DFT results

* wurtzite GaN with 16.7% Gd on the cation sublattice, stress-free, one quasi-random Ga40Gd8N48 cell, uniform polarization reversal through the layered hexagonal structure: r2SCAN+rVV10 (remark: this method missed its lab check; real films switch at far lower fields) homogeneous-switching coercive field from the path's steepest slope, forward 31.1 MV/cm, backward intrinsic coercive field (maximum-slope estimate from the switching path) 30.7 MV/cm
* orthorhombic Pca2_1 ZrO2:Ca (3.12% of cation sites) with compensating vacancies on 1.56% and additional uncompensated vacancies on 1.56% of the O sites, stress-free, one quasi-random Zr31CaO62 cell, uniform polarization reversal with oxygen crossing the cation planes, through Pbcm: r2SCAN+rVV10 (remark: this method missed its lab check; real films switch at far lower fields) homogeneous-switching coercive field from the path's steepest slope, forward 13.6 MV/cm, backward intrinsic coercive field (maximum-slope estimate from the switching path) 13.4 MV/cm
* ZrO2 in space group Pca2₁ (No. 29), (111) film at -3% biaxial strain, uniform polarization reversal with oxygen crossing the cation planes, through Pbcm: DFT-r2SCAN (remark: the same calculation in r2SCAN+rVV10 missed its lab check; real films switch at far lower fields) homogeneous-switching coercive field from the path's steepest slope, forward 12.6 MV/cm, backward intrinsic coercive field (maximum-slope estimate from the switching path) 12.6 MV/cm
* wz-AlN:Ca,Si with 8.33% Ca and 8.33% Si as percentages of all cation sites, (0001) film at +3% biaxial strain, one quasi-random Al40Ca4Si4N48 cell, uniform polarization reversal through the layered hexagonal structure: DFT-PBEsol (remark: the same calculation in r2SCAN+rVV10 missed its lab check; real films switch at far lower fields) homogeneous-switching coercive field from the path's steepest slope, forward 23.5 MV/cm, backward intrinsic coercive field (maximum-slope estimate from the switching path) 23.7 MV/cm